{"compound": "tetragonal iridium oxide IrO2", "space_group": "No. 136", "system": "Co_i diffusion", "method": "r²SCAN", "Bader charge of Co (at the transition state) [e]": 1.18, "magnetic moment of Co (at the transition state) [μB]": 2.26, "relaxation volume (at the transition state) [Å³]": 9.8, "shortest Co-O distance (at the transition state) [Å]": 1.89, "shortest Co-Ir distance (at the transition state) [Å]": 2.39}